Computed values

Task: estimate the r2SCAN+DMFT at 600 K with a fixed double counting result for orthorhombic FeIn6Rh in Pmn21 (double counting: fixed, bands: r2scan, kelvin: 600).
Answer: proportion of states on the magnetic ions at the poorer edge of the DMFT band gap, defined as 0 if the gap is absent or set by a broad band 0.00 %

Task: estimate the PBEsol+DMFT at 600 K with a fixed double counting result for orthorhombic Co2PdS4 in Imma (double counting: fixed, bands: pbesol, kelvin: 600).
Answer: proportion of states on the magnetic ions at the poorer edge of the DMFT band gap, defined as 0 if the gap is absent or set by a broad band 0.00 %

Q: What does PBEsol+DMFT at 600 K with a fixed double counting give for cubic LuMn4Y in F-43m (double counting: fixed, bands: pbesol, kelvin: 600)?
A: The proportion of states on the magnetic ions at the poorer edge of the DMFT band gap, defined as 0 if the gap is absent or set by a broad band is 0.00 %.

Q: What does PBEsol+DMFT at 600 K with U = 5.6 eV and a fixed double counting give for orthorhombic AsB4C4Fe2PSr3 in Aea2 (u: 5.6, double counting: fixed, bands: pbesol, kelvin: 600)?
A: The proportion of states on the magnetic ions at the poorer edge of the DMFT band gap, defined as 0 if the gap is absent or set by a broad band is 0.00 %.